Calculated properties

hybrid DFT (HSE06) run on Si, Fe-Au pair (Fe_{i}–Au_{Si}), ground-state configuration in each charge state (remark: the spin is unsure) finished: change in formation energy at a hydrostatic volume change of -1.5% (charge 0) = 78 meV, change in formation energy at a hydrostatic volume change of +1.5% (charge 0) = -77 meV, change in formation energy at -2% biaxial strain in the (001) plane in the most favourable orientation (charge 0) = -19 meV, change in formation energy at +2% biaxial strain in the (001) plane in the most favourable orientation (charge 0) = -371 meV, change in formation energy at -1% strain under uniaxial stress along [110] in the most favourable orientation (charge 0) = -45 meV, change in formation energy at +1% strain under uniaxial stress along [110] in the most favourable orientation (charge 0) = -95 meV
RPBE//rev-vdW-DF2 run on the reaction SiBr2I* → SiBrI* + Br* on Si-terminated ZrSi2(021) (axes c < a < b) (remark: not checked against measurements) finished: reaction energy (each species adsorbed separately) = -0.95 eV
LC-ωPBE-D3(BJ)/SMD//B3LYP-D4 run on aqueous cleavage of the B-O bond of B(OH)F-OSi(OH)3 (a cluster model of borosilicate glass) by HO2⁻ (keeping its O-O bond), 3 added explicit waters, c(etchant) = 1 mol/L, along the associative path (remark: this method missed its lab check) finished: Gibbs energy barrier at 25 °C (largest rise from the reactants or any minimum reached first) = 85.5 kJ/mol, log10 of the Eyring rate per bond in s⁻¹ (25 °C, 1 mol/L of etchant) = -2.2
optB86b-vdW on r2SCAN geometries run on ScAl (space group Pm-3m), vacancy-mediated Na diffusion, on the Sc sublattice, in a pair with one Sc vacancy (remark: not checked against measurements) finished: solute-vacancy binding energy (positive if they attract) = 0.01 eV
r2SCAN+rVV10 run on lone S ad-atom on Os(0001) (remark: not checked against measurements) finished: adsorption energy from the free atom (negative if bound) = -5.984 eV
RPBE on rescaled r2SCAN geometries run on HfN (space group Fm-3m), freestanding 0.39-nm-thick (111)-oriented thin film, 3 atomic planes, both outermost planes Hf, [1-21] transport at 300 K (remark: not checked against measurements) finished: ballistic conductance per width = 5.47 G₀/nm, ballistic conductance per cross-sectional area = 1.07 ×10¹⁵ S/m², ratio to the bulk's ballistic conductance per area = 0.948, ratio to the bulk's conductivity (at the same constant relaxation time) = 0.475, share of the ballistic conductance in the majority spin channel = 25 %
r2SCAN+rVV10 run on Si(OEt)4 adsorbed on chlorinated rutile TiO2(110), with 2.6 terminal Cl and 2.6 bridging Cl per nm², molecular adsorption, coverage 0.87 nm⁻² finished: net Bader charge on the adsorbate = 0.03 e, vacuum level shift on adsorption = -0.41 eV
a mean-field microkinetic model on rev-vdW-DF2 (worse than guessing on published processes) run on thermal ALD of CuAl2 on Al/Cu-terminated θ-CuAl2(101) from Cu(hfac)(cod), then AlCl3, then H2, doses: 10 Pa for 2 s then 100 Pa for 10 s then 100 Pa for 10 s, with 5 s purges, cod: 1,5-cyclooctadiene, hfac: hexafluoroacetylacetonate (remark: this model missed its lab check; the precursor already loosens a ligand as it lands; the model has no sink for the precursor's carbon, so any that stays limits growth; saturation is unsure, as dense layers rebuild the surface; no growth of CuAl2, with solid C favoured; that may be false, as this functional puts deposition too far uphill; not yet steady) finished: net Al growth per cycle (200 °C) = -0.013 atoms/nm², net Cu growth per cycle (200 °C) = 0.00 atoms/nm²
r2SCAN+rVV10 on rev-vdW-DF2 geometries run on unmodified tantalum (110), ordered monolayer of the phosphonic acid C6H7O3P (R-PO(OH)2 → RPO3* + H2, R = phenyl), molecular coverage 4.35 nm⁻², 2 per periodic cell (remark: not checked against measurements) finished: reaction energy per molecule (from the uncoated surface and the gas, negative if favourable) = -4.61 eV, work function of the uncoated surface = 5.01 eV
r2SCAN ΔSCF on r2SCAN+rVV10 geometries run on amorphous Al2O3 with 7.2 OH per nm², C atom (in a molecule with no bond to the surface; bonded to 3 H and Si; one of 3 alike) of intact adsorbed SiMe3(NEt2), coverage 0.90 per nm² (remark: its lab check passed, but had no case like this; one small patch, and a learned potential made the glass; the surface is metastable, as it has a lower form) finished: core-level C 1s binding energy (from the vacuum level of the adsorbate-free surface, calibrated to one measured line) = 289.22 eV
r2SCAN on HSE06 geometries run on 3C-SiC (space group F-43m), B on Si's site next to C on Si's site, 3C polytype, charge 0, spin 1/2, about Cs symmetry, nucleus: B with 3 C at 1.64 Å, part of the defect, 2.61 Å from the atom with the most spin (remark: in a test radical the isotropic part was over 25% off the all-electron value) finished: isotropic ¹¹B hyperfine coupling a = 0.57 MHz, axial ¹¹B hyperfine coupling b (A∥ = a + 2b) = 1.49 MHz
ωB97M-V//r2SCAN+rVV10 run on hydroxylated m-HfO2(001) (7.6 bridging OH nm⁻²), etch step *Hf + *OH + HF(g) + NH3(g) → *Hf-F + H2O(g) + NH3(g) (HF turning OH into H2O, with NH3 as the proton's relay), surface unit cell of 1.06 nm² (remark: not checked against measurements; a better way to the gas may need less; the product is barely a minimum) finished: desorption energy of both gaseous products = 2.01 eV
r2SCAN+rVV10//rev-vdW-DF2 run on Zr(MeCp)(CH3) adsorbed on Al-terminated D023-ZrAl3(110) (remark: the same calculation in rev-vdW-DF2 missed its lab check) finished: formation energy (against Zr(s), CH4(g) and H2(g)) = 4.79 eV
harmonic transition-state theory on rev-vdW-DF2 run on CH2CHCH2* decomposition to CH2CHCH* + H* over Co/Si-terminated CoSi(100) with 13.7 atoms/nm² of predeposited silicon, 1.17 nm² surface supercell (remark: this method missed its lab check on clean surfaces' barriers; the surface itself rearranges; the layer rearranges into a higher form than its reference, and a lower one may exist) finished: log10 of the backward rate constant in s⁻¹ (300 °C, per site at unit coverages) = -1.7
B3LYP-D4/C-PCM run on first intermediate in the aqueous cleavage of the Si-O bond of Si(CH3)2F-OSiH3 (a cluster model of a low-k organosilicate) by water, 3 further explicit waters, in pure water, associative path; at this point: adduct finished: Si-O distance (bond to the leaving group) = 1.792 Å
r2SCAN on r2SCAN+rVV10 geometries run on bare NiSi(010), in the setting Pnma, whose b is the shortest axis, C atom (bonded to H, 2 C and Co; one of 5 alike) of intact adsorbed CoCp2, coverage 0.89 per nm² (remark: the thin slab distorts; the surface is metastable, as it has a lower form; partly dissociated, with a bond stretched by over 18%; a bond of the surface opens) finished: Bader charge of C (ground state) = 0.04 e, Bader charge of C (with the core hole, counting its charge) = -1.23 e, adsorbate's gain of Bader electrons with the core hole (which overstates the charge transfer) = 0.84, range of the initial-state C 1s shifts over the like atoms (highest less lowest) = 0.21 eV
DFT (r2SCAN) run on TaB2 (space group P6/mmm), Cr migration by the vacancy mechanism, on Ta's site, paired with a vacancy of Ta finished: Bader charge of Cr (at the transition state) = 0.82 e, magnetic moment of Cr (at the transition state) = 1.75 μB, relaxation volume (at the transition state) = 0.6 Å³, shortest Cr-B distance (at the transition state) = 2.16 Å, shortest Cr-Ta distance (at the transition state) = 2.49 Å
r2SCAN ΔSCF on r2SCAN+rVV10 geometries run on bare (10-10) facet of hexagonal wurtzite ZnO, Zn atom (in C2H5Zn; bonded to C, and to O of the surface) of the adsorbed product of the step ZnEt2 → ZnEt* + Et*, adsorbate coverage of 0.75 per nm² (remark: its lab check passed, but had no case like this; its calibration, in a metal, may not carry over; the product may have lower forms) finished: core-level Zn 2p3/2 binding energy (from the vacuum level of the adsorbate-free surface, calibrated to one measured line) = 1027.62 eV
hybrid DFT (HSE06) run on HfZrO4 (space group Pc), Al on Zr's site next to interstitial H, net spin 1 μB at charge -1 and 0 μB at charge -2, in a metastable form at charge -1 (remark: one charge is never the lowest (negative U)) finished: mass-weighted displacement ΔQ between the charge states (-1/-2) = 5.06 amu^½ Å, largest displacement of an atom between the charge states (-1/-2) = 0.55 Å
r2SCAN+rVV10 run on shorted metal-ferroelectric-metal structure of Pca2_1 HfO2(001) with Ti-terminated TiN(111) as top and bottom electrodes, 8 cation planes thick, rock-salt TiN strained to fit the film, abrupt single-domain model, polarization counted from cubic fluorite, with 1/2 O added for each outermost cation at its top interface, polarized toward the top interface, planes counted from the interface that the polarization points away from (remark: not checked against measurements) finished: out-of-plane polar cation-anion offset in cation plane 2 = 0.26 Å, out-of-plane polar cation-anion offset in cation plane 3 = 0.27 Å, out-of-plane polar cation-anion offset in cation plane 4 = 0.28 Å, out-of-plane polar cation-anion offset in cation plane 5 = 0.28 Å, out-of-plane polar cation-anion offset in cation plane 6 = 0.28 Å, out-of-plane polar cation-anion offset in cation plane 7 = 0.27 Å
harmonic transition-state theory on optB88-vdW//rev-vdW-DF2 run on TaCl5* → TaCl4* + Cl* on H-precovered, Al-terminated Al3Ta(110) (17.2 H/nm²), 1.4 nm² surface supercell (remark: the same calculation in rev-vdW-DF2 missed its lab check on clean surfaces' barriers; the surface itself rearranges; the search may have missed a lower arrangement of the layer; may include a further rebuilding of the surface; any barrier to entering the layer is left out; may be too fast, as any rise to the separated fragments isn't counted) finished: log10 of the reaction probability per collision from the gas (300 °C, if the layer doesn't block it) = 0.0
hybrid DFT (HSE06) run on zinc-blende GaP (space group F-43m), N on P's site next to a vacancy of P, charge 0, spin 1/2, about C1 symmetry, nucleus: P with 4 Ga at 2.35 to 2.45 Å, 2.45 Å from the atom with the most spin (remark: this charge is never the stable one; the isotropic part lacks core polarization) finished: principal ³¹P hyperfine value (smallest in size) = 135 MHz, principal ³¹P hyperfine value (middle in size) = 138 MHz, principal ³¹P hyperfine value (largest in size) = 190 MHz
LAK on r2SCAN geometries run on Sb-doped GaN (P63mc, 2.78% of N sites substituted, 1.2×10²¹ cm⁻³), without spin-orbit coupling, periodic arrangement of neutral dopant atoms, undoped bulk r2SCAN cell dimensions (remark: not checked against measurements) finished: calculated mean energy of the Sb p level in the gap (above the valence band edge) = 0.87 eV, calculated bottom of the Sb p level in the gap (above the valence band edge) = 0.45 eV, calculated top of the Sb p level in the gap (above the valence band edge) = 1.33 eV, filling of the Sb p level in the gap = 100 %, share on Sb of the Sb p level in the gap = 38 %
r2SCAN+rVV10//rev-vdW-DF2 run on reaction Ru(hfac)2(CO)2* → Ru(hfac)(CO)2* + hfac* on Ru(0001) precovered with 5.0 O per nm², 1.59 nm² cell, hfac: hexafluoroacetylacetonate (remark: the same calculation in rev-vdW-DF2 missed its lab check on clean surfaces' barriers; the barrier may be too high, as the path starts above the reactants' lowest state; DFT didn't follow the whole path) finished: activation barrier from the adsorbed reactant = 1.23 eV
hybrid DFT (HSE06) run on ZrSiO4 (space group I41/amd), interstitial As atom (remark: the guest may have taken a host atom's site) finished: distance from the As atom to its nearest neighbour, O (charge +3) = 1.75 Å
r2SCAN+rVV10 run on otherwise clean Si0.5Ge0.5(001)-2×1, strained to the lattice of Si (−2.0%), reaction SiHCl* → SiH* + Cl* (decomposition of an adsorbed fragment; the group's Cl moves to a surface Si atom that is two bonds from its site) bridging the two atoms of one dimer (Si and Si), 2.36 nm² cell (remark: one random arrangement of the alloy) finished: Cl-Si distance at the transition state (a bond that the reaction forms) = 2.22 Å, Si-Cl distance at the transition state (a bond that the reaction breaks) = 2.60 Å, lower bound on the transition state's imaginary frequency = 111 cm-1
r2SCAN molecular dynamics run on InP (space group F-43m), recoiling In atom, bonded to 4 P, 144-atom cell at 0 K, kicked along [0.34 0.92 -1], 49° from pointing at a bonded neighbour, on a line that passes 1.0 Å from the In atom 4.0 Å ahead, one trajectory after a recoil of 14.3 eV finished: time of the highest potential energy = 190.9 fs, distance of the struck atom from its site (at the highest potential energy) = 4.23 Å, closest In-In approach in the cell = 2.28 Å, closest In-P approach in the cell = 2.18 Å, closest P-P approach in the cell = 3.03 Å
harmonic transition-state theory on rev-vdW-DF2 run on decomposition of adsorbed AlH2(hfac) to adsorbed AlH2 and adsorbed hfac on Cu(111), hfac: hexafluoroacetylacetonate (remark: this method missed its lab check on barriers; DFT didn't follow the whole path) finished: log10 of the backward rate constant in s⁻¹ (300 °C, per site at unit coverages) = 12.1, log10 of the reaction probability per collision from the gas (300 °C) = -7.7
transition-state theory with Eckart tunneling on ωB97M-V//ωB97X-D3(BJ) run on gas-phase ligand exchange Mo(CH2CHCH2)Cp(CO)2 + Al(C2H5)3 → Mo(C2H5)Cp(CO)2 + Al(CH2CHCH2)(C2H5)2 (remark: not checked against measurements) finished: log10 of the reaction probability per collision (100 °C, high-pressure limit) = -21.4, log10 of the reaction probability per collision (200 °C, high-pressure limit) = -18.3, log10 of the reaction probability per collision (300 °C, high-pressure limit) = -16.2, log10 of the reaction probability per collision (400 °C, high-pressure limit) = -14.7
DD-PBE0 on HSE06 geometries run on AlN, Ga-B pair (Ga_{Al}–B_{Al}), charge +1, spin 1/2, about C1 symmetry, nucleus: Al with 4 N at 1.86 to 1.88 Å, 1.88 Å from the atom with the most spin, the higher in isotropic coupling's size of 2 such finished: net spin on the atom (in its Voronoi cell) = 0.000 electrons
DFT (r2SCAN) run on amorphous In-Ga-Zn-O (In:Ga:Zn = 1:4:1), O atom (bonded to 2 Ga and 1 Zn; 1.97 Å from the defect) at an O vacancy holding two H (charge +2; as one H on metal and a hydroxyl; the missing O was bonded to 2 Ga and 1 Zn; nearest metals Ga at 1.9 Å, Ga at 2.2 Å, Zn at 2.6 Å, Ga at 3.0 Å and Ga at 3.6 Å) (remark: not checked against measurements; a learned potential made the glass; without the cell's charged background, about 0.2 eV higher per unit of positive charge; with the core hole its sign may differ) finished: initial-state O 1s binding-energy shift (relative to its element's mean in the defect-free film) = 0.39 eV, initial-state O 1s binding-energy shift (relative to the same atom without the defect) = 0.42 eV
DFT-PBEsol run on anion-doped polar o-HfO2 with 3.12% of the anion sites occupied by C and 3.12% of the O sites vacant as charge compensation, unstrained Hf32C2O60 supercell (remark: not checked against measurements) finished: Hill bulk modulus = 217 GPa, Hill shear modulus = 105 GPa